Computed values

r²SCAN gives YPd$_{5}$In$_{2}$ (I4/mmm) a real part of the dielectric function at 633 nm of 1.7 and an imaginary part of the dielectric function at 633 nm of 21.